Compound; Symmetry; Functional; Remark; Energy of mixing ΔE_mix (reference states: SrGaB2O6 and SrGaB2S6, both in space group R-3) [meV per atom]
triclinic SrGaB2S3O3; P1, No. 1; DFT-LDA; doubtful: the cell and its end members may not have kept one structure; -64.89